Computed values

Pt incorporated on the Rh sublattice in CoRh3 [P6_3/mmc] (1 of 18 replaced) was studied in PBEsol (remark: doubtful: two programs disagree under PBEsol), where its substitution energy equals -0.18 eV.

Within PBEsol, Y incorporated on the Sc sublattice in CuPt3Sc3Ge2 [P31m] (1 of 9 replaced) is found to have a density of states within about 0.4 eV of the Fermi level of 0.522 states/eV per atom.

Within LDA, the neutral B vacancy (site 5 of 6) in B6As5Sb [Pm] (48-atom cell, chemical potentials of the pure elements) (remark: doubtful: it includes the strain energy of another functional's geometry) is found to have a formation energy of 2.10 eV.

Al incorporated on the Cu sublattice in MnCu6O8 [I4/mmm] (1 of 12 replaced) was studied in r2SCAN (remark: doubtful: the result may have an error that comes from the set-up or the analysis), where its largest spin moment on one atom equals 3.623 μB.

The (101) surface of Au4VHf [P4/mmm] (12.8 Å slab) was studied in HSE06, where its density of states within about 0.2 eV of the Fermi level equals 0.354 states/eV per atom, its spin polarisation near the Fermi level equals -1.22 % and its largest spin moment on one atom equals 2.597 μB.

The (100) surface of Ba2HgAsBi [Cmc2_1] (9.6 Å slab) was studied in SevenNet-l3i5+D3(BJ) (machine-learned potential), where its surface energy equals 0.55 J/m2.

Within r2SCAN, Ti incorporated on the Zr sublattice in PdZrSi [Pnma] (1 of 8 replaced) is found to have a substitution energy of 0.66 eV.

Within rVV10, Sb substituting for S (site 5 of 6) in anorpiment (As2S3) [P-1] (1 in 24) (remark: doubtful) is found to have a calculated widest gap near the Fermi level of 0.676 eV. Experimentally, undoped As2S3 (amorphous) has an optical gap of 2.32 eV (298 K, Tauc gap).

Within r2SCAN, a neutral Pd-on-In antisite in InPd4Sr [F-43m] (cell size N_atoms = 24) is found to have a density of states within about 0.4 eV of the Fermi level of 0.521 states/eV per atom.

The (10-11) surface of hexagonal close-packed titanium (11.0 Å slab) was studied in r2SCAN, where its surface energy equals 2.13 J/m2. When Ti (P63/mmc) is measured, the mean surface energy is 1.7 J/m².

Within HSE06, the (001) surface of Zn6Cu5 [Immm] (11.3 Å slab) is found to have a work function of 4.48 eV.

A neutral native Cd interstitial in ZnCdSeTe [R3m] (28-atom cell, chemical potentials of the pure elements) was studied in HSE06, where its formation energy equals 1.49 eV.

A neutral Ge-on-Hf antisite in ZrHfGe2O8 [Pm] (cell size N_atoms = 48) was studied in OFR2, where its calculated widest gap near the Fermi level equals 2.010 eV and its calculated gap between filled and empty levels equals 2.010 eV.

Co substituting for Ni (next to 8 Fe and 4 Mn) in Mn3Fe6PdNi2 [P4mm] (1 in 8) was studied in PBEsol (remark: doubtful), where its density of states within about 0.4 eV of the Fermi level equals 1.153 states/eV per atom, its spin polarisation near the Fermi level equals 4.08 %, its net spin moment of the cell equals 43.61 μB and its largest spin moment on one atom equals 2.485 μB.

Neutral O at an interstitial site in GaZn3Sr [I4mm] (cell size N_atoms = 25) was studied in WC, where its density of states within about 0.4 eV of the Fermi level equals 0.341 states/eV per atom.

Ge incorporated on the Ni sublattice in NiB (nickel monoboride) [Cmcm] (1 of 12 replaced) was studied in PBEsol, where its density of states within about 0.4 eV of the Fermi level equals 0.424 states/eV per atom.

The (100) surface of TiZr2O6 [P4_2/mnm] (4.8 Å slab) was studied in PET-MAD-S 1.6+D3(BJ) (machine-learned potential), where its surface energy equals 1.31 J/m2.

A neutral Se-on-Te antisite (site 2 of 2) in Pt2S2SeTe [Cm] (cell size N_atoms = 36) was studied in HSE12 (remark: doubtful: the average over energy may be far from the value at the Fermi level itself, and can even change the other way), where its density of states within about 0.4 eV of the Fermi level equals 0.044 states/eV per atom.

Ni incorporated on the Pt sublattice (site 2 of 2) in Pt3Fe [P4/mmm] (1 of 24 replaced) was studied in HSE06, where its density of states within about 0.4 eV of the Fermi level equals 0.402 states/eV per atom, its spin polarisation near the Fermi level equals -5.02 % and its largest spin moment on one atom equals 3.925 μB.

Co2Sc7Se2 [Imm2] was studied in PBEsol, where its bulk modulus equals 89 GPa.

The (110) surface of MgSrGe3 [Cmcm] (8.5 Å slab) was studied in HSE06, where its density of states within about 0.2 eV of the Fermi level equals 0.228 states/eV per atom.

Within PBEsol, the neutral O vacancy (site 1 of 2) in WNaKO2F4 [P4/nmm] (cell size N_atoms = 36) is found to have a largest shift of a host atom of 0.922 Å.

The neutral Ti vacancy in Mn4WTi [F-43m] (cell size N_atoms = 24) was studied in r2SCAN, where its density of states within about 0.4 eV of the Fermi level equals 1.253 states/eV per atom.

Within PBEsol, TiNi4P2 [P42/mnm] is found to have a lowest optical phonon at the zone centre (negative if imaginary) of 115.5 cm⁻¹.